Zn₂GeSi₂O₈ (space group No. 12), silicon-site antimony, doped with 10% antimony by RS-DDH (remark: doubtful) => calculated widest gap near the Fermi level 2.605 eV
BaSbAsO₆ (space group No. 149), neutral hydrogen interstitial, cell size N_atoms = 27 by DFT (PBEsol) => calculated widest gap near the Fermi level 2.102 eV, calculated gap between filled and empty levels 0.146 eV
FeZrBr₆ (space group No. 12) by DD-r²SCANH (remark: doubtful) => calculated widest gap near the Fermi level 3.705 eV
lithium azide (space group No. 12), lithium-site sodium, 1-in-12 replacement by hybrid DFT (HSE06) => calculated widest gap near the Fermi level 5.080 eV, calculated gap between filled and empty levels 5.080 eV
Cd₂HgSe₃ (space group No. 146), cadmium-site gold (site 1 of 2), 1-in-8 replacement by hybrid DFT (HSE06) => calculated widest gap near the Fermi level 0.473 eV, calculated gap between filled and empty levels 0.000 eV
Y₂SSe₂ (space group No. 63), sulfur-site tellurium, 1-in-6 replacement by r²SCAN+rVV10 => calculated widest gap near the Fermi level 0.757 eV, calculated gap between filled and empty levels 0.757 eV
stannite silver zinc tin sulfide, tin-site vanadium, 1-in-4 replacement by hybrid DFT (HSE06) => calculated widest gap near the Fermi level 1.409 eV, calculated gap between filled and empty levels 1.409 eV, net spin moment of the cell 1 μB, largest spin moment on one atom 1.079 μB
Ga₂Al₂P₃As (space group No. 35) by DSH => calculated widest gap near the Fermi level 2.103 eV, calculated gap between filled and empty levels 2.103 eV
CaP₂N₄ (space group No. 9), phosphorus-site antimony (site 2 of 2), 1-in-8 replacement by rev-vdW-DF2 => calculated widest gap near the Fermi level 2.383 eV, calculated gap between filled and empty levels 2.383 eV
In₂PbF₄, neutral vacant lead site in a sheet, cell size N_atoms = 28 by r²SCAN+rVV10 (remark: doubtful) => calculated widest gap near the Fermi level 1.887 eV, calculated gap between filled and empty levels 0.628 eV
Si₄CGe₃ (space group No. 25), neutral silicon on the germanium site (site 2 of 2), cell size N_atoms = 32 by HISS => calculated widest gap near the Fermi level 0.238 eV, calculated gap between filled and empty levels 0.238 eV
ordered Si₀.₅Ge₀.₅ (space group No. 44), germanium-site tin (next to 4 Si), 1-in-16 replacement by HSE06@PBE => calculated widest gap near the Fermi level 0.922 eV, calculated gap between filled and empty levels 0.922 eV [experimental value: Si0.5Ge0.5 (alloy, amorphous): optical gap 1.45 eV (film, hydrogenated a-Si,Ge:H, about 50 at.% Ge, glow discharge, Tauc plot)]
WMo₂S₃Se₃ (space group No. 156), selenium-site bismuth (site 2 of 3), 1-in-12 replacement by HSE06+D3(BJ) => calculated widest gap near the Fermi level 0.733 eV, calculated gap between filled and empty levels 0.000 eV
Ga₆Al₂As₇Sb (space group No. 25), arsenic-site sulfur (site 3 of 4), 1-in-14 replacement by hybrid DFT (HSE06) => calculated widest gap near the Fermi level 1.101 eV, calculated gap between filled and empty levels 0.000 eV
NaAu3TiTe4 (space group P-43m), Se substituting for Te, 6.25% Se by hybrid DFT (HSE06) => calculated widest gap near the Fermi level 1.307 eV, calculated gap between filled and empty levels 1.307 eV
TeOF₂ (space group No. 29), oxygen-site nitrogen, doped with 25% nitrogen by MGGAC => calculated widest gap near the Fermi level 1.512 eV, calculated gap between filled and empty levels 1.282 eV